Compound; Space group; Method; λ at the reflectance dip [nm]; Reflectance at the dip [%]
Ti-Mo-Os compound Ti8Mo2Os; C2/m; r²SCAN; 560; 52